Computed values

We ran DFT-HSE06 on Al2 As3 Ga8 N4 P3 (space group Pm) (remark: doubtful: it includes the strain energy of another functional's geometry) and found that its formation energy from the elements is -0.28 eV per atom. We ran rMS-RPBEl on SnGeC8 (space group Cm) (remark: doubtful: it includes the strain energy of another functional's geometry) and found that its formation energy from the elements is 0.94 eV per atom. When Se1 Te3 Zr2 (space group Pm) is calculated with DFT-r2SCAN (remark: doubtful: it includes the strain energy of another functional's geometry), the formation energy from the elements is -1.19 eV per atom. When Al3 Cu2 Ni2 (space group R3m) is calculated with PET-OMat-S (machine-learned potential), the formation energy from the elements is -0.13 eV per atom. When Br8 I4 K1 Rb3 Te2 (space group Pm) is calculated with DFT-HSE06, the formation energy from the elements is -1.07 eV per atom. We ran DFT-HSE06 on La2 Mg1 O6 Si1 (space group I4/m) and found that its formation energy from the elements is -3.33 eV per atom. We ran DFT-r2SCAN on a sheet of Hf3TiS2Se6 (space group C2/m) (1 layer) (remark: doubtful: it includes the strain energy of another functional's geometry) and found that its formation energy from the elements is -1.53 eV per atom. When Ag1 Au1 Ba4 F2 O4 (space group C2/m) is calculated with SevenNet-0+D3(BJ) (machine-learned potential), the formation energy from the elements is -2.34 eV per atom. When Sr3HfRu2O9 (space group P-3m1) is calculated with DFT-r2SCAN, the formation energy from the elements is -2.64 eV per atom. When Ba5 Ca1 (space group P-62m) is calculated with SevenNet-0 (machine-learned potential), the formation energy from the elements is -0.04 eV per atom. We ran MACE-MPA-0 (machine-learned potential) on As1 Sc2 (space group P4/nmm) and found that its formation energy from the elements is -0.96 eV per atom. When LaAuGa6 (space group P4/mmm) is calculated with WC (remark: doubtful: it includes the strain energy of another functional's geometry), the formation energy from the elements is -0.44 eV per atom.